Task: estimate the PBE result for tetragonal ZrO2 (at p = 2 GPa).
Answer: static relative permittivity 70.7
As measured, ZrO2 (tetragonal, P42/nmc) at ambient pressure has a static permittivity of 26 (ceramic, 298 K, at 100 kHz).

Q: What does PBEsol give for rock-salt CaS?
A: The static relative permittivity is 11.6.
Experimentally, it has a static permittivity of 9.3.

Q: What does PBE give for CdZnTe2 [P-4m2] (-0.8% uniaxial strain along [001]) (remark: doubtful)?
A: The static relative permittivity is 12.9.

Task: estimate the PBEsol result for ferruccite (NaBF4) [Cmcm, No. 63] (+3.6% [010]/[001] shear strain).
Answer: static relative permittivity 4.7